Simulation summary

low-density non-crystalline InGaZnO$_4$ (mass density 4.75 g/cm³), O atom (neighbours Ga at 1.86 Å (which has 4 O), Ga at 1.87 Å (3 O), Ga at 1.94 Å (4 O); 3.0 Å from the defect) at an O vacancy (charge +1; the missing O was bonded to 1 Ga and 2 Zn; nearest metals Ga at 1.8 Å, Zn at 2.6 Å, Zn at 2.8 Å, In at 3.0 Å and Ga at 3.7 Å) by r2SCAN (remark: a learned potential made the glass; this form is never the stable one in HSE06) => s-channel spin population in the atom's projector augmented-wave sphere 0.005 electrons, p-electron spin moment of the atom within its PAW sphere 0.055 electrons
gaseous Al(tBu)2, name: bis(tert-butyl)aluminium by ωB97M-V without VV10//ωB97X-D3(BJ) (remark: not checked against measurements) => orientationally averaged static electronic polarizability 21.6 Å³
titanium disilicide (TiSi$_2$) (Fddd), C54-type structure, setting with b < a < c, [101] tensile loading, remaining stresses relaxed to zero by r2SCAN => strain energy at 1% tensile strain 1.0 meV atom⁻¹, strain energy at 2.5% tensile strain 5.9 meV atom⁻¹, strain energy at 5% tensile strain 23.1 meV atom⁻¹, strain energy at 7.5% tensile strain 50.5 meV atom⁻¹, strain energy at 10% tensile strain 86.6 meV atom⁻¹, strain energy at 12.5% tensile strain 129.1 meV atom⁻¹
the gas-phase dissociative electron attachment e⁻ + MoCl4(OH) → MoCl3(OH) + Cl⁻ by PBE0-D3(BJ)//ωB97X-D3(BJ) (remark: not checked against measurements) => thermodynamic threshold (T = 0 K) -1.29 eV
solid Cu$_4$(C$_3$H$_9$O$_3$P)$_4$(O$_2$CCF$_3$)$_4$ (SMILES of C$_3$H$_9$O$_3$P: COP(OC)OC), ordered representation of a disordered molecular crystal, in space group P$\bar{1}$, primitive cell containing 2 formula units by r2SCAN-D4//rev-vdW-DF2 (remark: the same calculation in rev-vdW-DF2 missed its lab check on differences between like compounds; melting and decomposition are ignored; this method overstates metal-organics' vapor pressures, on average over tenfold; a very soft mode may overstate the entropy and pressure) => log10 vapour pressure (Pa) at 25 °C -8.2, log10 vapour pressure (Pa) at 125 °C -1.5, log10 vapour pressure (Pa) at 175 °C 0.7, log10 vapour pressure (Pa) at 225 °C 2.5, solid–vapour equilibrium temperature at 1 Torr 487 K
bare β-Si3N4(0001), surface N atom (bonded to 2 Si, and to In of the adsorbate; 0.2 Å below the adsorbate-free surface's top heavy atom) beside intact adsorbed InMe3, coverage 0.67 per nm² by r2SCAN+rVV10 (remark: the surface is metastable, as it has a lower form; partly dissociated, with a bond stretched by over 18%; at best metastable, as a reacted form is lower) => shortest N–Si bond length 1.63 Å, longest N–Si bond length 1.75 Å, interatomic distance of the N-In bond (substrate to adsorbate) 2.22 Å
gaseous InMe3(SMe2), name: (dimethyl sulfide)trimethylindium by ωB97M-V//ωB97X-D3(BJ) => E(cation//cation) − E(cation//neutral) -1.07 eV
pair of neutral Si and Hg atoms in vacuum, zero of energy at infinitely separated atoms, lowest electronic state obtained by scalar-relativistic PBE0 (remark: not checked against measurements) => interatomic potential at 1.2 Å 54.53 eV, interatomic potential at 1.3 Å 35.44 eV, interatomic potential at 1.4 Å 23.09 eV, interatomic potential at 1.5 Å 14.95 eV, interatomic potential at 1.6 Å 9.517 eV, interatomic potential at 1.8 Å 3.443 eV
gaseous [GaH2(NEt2)]2 by PBE0-D3(BJ) => Ga-H internuclear separation (center-ligand) 1.557 Å, Ga-N internuclear separation (center-ligand) 2.017 Å, intrinsic atomic orbital (IAO) charge of the central Ga atom 0.49 e, Bader charge of the central Ga atom 1.35 e, M···M distance (M = central atom) 2.879 Å
WC-type tantalum(III) nitride, Sn$_{Ta}$ center by r2SCAN (remark: not checked against measurements) => relaxation volume 4.5 Å³, dE_f/dε for biaxial strain in the (001) plane, tension positive -81 meV/%, dE_f/dε (uniaxial stress ∥ [100], tensile ε > 0) -29 meV/%
a-In–Ga–Zn–O with cation ratio In:Ga:Zn = 1:1:2, O atom (bonded to 1 In and 3 Zn; 3.26 Å from the defect) at an O vacancy holding one H (charge -1; as H on metal; the missing O was bonded to 1 In, 1 Ga and 2 Zn; nearest metals In at 1.7 Å, In at 2.1 Å, Zn at 2.2 Å, Ga at 2.7 Å and Zn at 3.2 Å) by LAK on r2SCAN geometries (remark: such values missed their lab check; a learned potential made the glass; metals trap two of the electrons, and in HSE06 such forms are almost never as stable as charge +1; includes a lasting rearrangement of the glass) => ¹⁷O quadrupolar coupling constant C_Q -0.90 MHz
diamond cubic Si (Fd-3m), Sn on Si's site next to interstitial C, charge -1, spin 1/2, about Cs symmetry, nucleus: C with 3 Si at 1.76 to 1.79 Å, part of the defect, 1.76 Å from the atom with the most spin by DD-PBE0 on HSE06 geometries (remark: probably depends on the cell's size) => isotropic HFCC for ¹³C -0.47 MHz, axial component b of the carbon-13 hyperfine tensor (A∥ = a + 2b) 0.92 MHz, integrated spin magnetization in the atom's Voronoi volume 0.005 electrons